Simulation summary

NbRuNiSi2 [I-4m2] by SCAN → density of states within about 0.2 eV of the Fermi level 0.517 states/eV per atom
D023 HfAl3 [I4/mmm], +2% biaxial strain in the (110) plane by r²SCAN → density of states within about 0.2 eV of the Fermi level 0.263 states/eV per atom, energy relative to the unstrained cell 11.36 meV/atom, mean in-plane stress, positive in tension 5.198 GPa
Co2Cu [I4/mcm] by GGA-PBE → density of states within about 0.2 eV of the Fermi level 1.127 states/eV per atom, spin polarisation near the Fermi level -71.17 %, largest spin moment on one atom 1.804 μB
Ag3SbAs2Cl2 [Fmm2], at 3 GPa by PBE+D3(BJ) (remark: doubtful) → density of states within about 0.2 eV of the Fermi level 0.268 states/eV per atom
Hf2ZrCN [R3m], -0.5% biaxial strain in the (0001) plane by GGA-PBEsol → density of states within about 0.2 eV of the Fermi level 0.713 states/eV per atom, energy relative to the unstrained cell 0.797 meV/atom, mean in-plane stress, positive in tension -1.836 GPa
rutile platinum dioxide by rSCAN → density of states within about 0.2 eV of the Fermi level 0.321 states/eV per atom
ZrTi2TaVN5 [Imm2], -1.5% uniaxial strain along [001] by GGA-PBE → density of states within about 0.2 eV of the Fermi level 0.517 states/eV per atom, spin polarisation near the Fermi level 18.00 %, largest spin moment on one atom 1.049 μB, energy relative to the unstrained cell 2.724 meV/atom, uniaxial stress, positive in tension -5.706 GPa
AlCu [P-6m2], +1.6% biaxial strain in the (0001) plane by PBEsol+D3(BJ)-ATM → density of states within about 0.2 eV of the Fermi level 0.246 states/eV per atom, energy relative to the unstrained cell 4.451 meV/atom, mean in-plane stress, positive in tension 3.467 GPa